Calculated properties

GaSb:C (F-43m, [C] = 1.1×10²¹ cm⁻³, 6.25% of the Ga sublattice), non-SOC calculation, ordered array of charge-neutral dopants, undoped r2SCAN+rVV10 cell parameters; HSE06 on r²SCAN geometries (remark: not checked against measurements; its carriers are neither clearly free nor bound); energy of the conduction valley at L relative to the band edge (undoped host): 0.178 eV; energy of the conduction valley at 0.81 of the way from Γ to X relative to the band edge (undoped host): 0.527 eV